Within HSE06 hybrid DFT, ZnNaAsO4 (space group I-4) is found to have a computed band gap of 5.04 eV.
ordered CsLaS0.5Se1.5 (space group P3m1) was studied in LDA (VWN), where its computed band gap equals 2.10 eV.
Hf2PbBaO6 (space group Cm) was studied in r2SCAN meta-GGA, where its computed band gap equals 3.44 eV.
AgLiTe (space group F-43m) was studied in SCAN0, where its computed band gap equals 2.02 eV.
Within HSEsol, ordered KCuSe0.5Te0.5 (space group P-6m2) is found to have a computed band gap of 0.78 eV.
Within PBEsol+D3(BJ), Cu2InAlS2Se2 (space group C2) is found to have a computed band gap of 0.51 eV.
GaAg2Sc (space group P4/mmm) was studied in HSE12, where its computed band gap equals 0.00 eV.
Within CAM-B3LYP, Rb2TeCl4I2 (space group I4/mmm) (at 4.5 GPa) is found to have a computed band gap of 4.04 eV.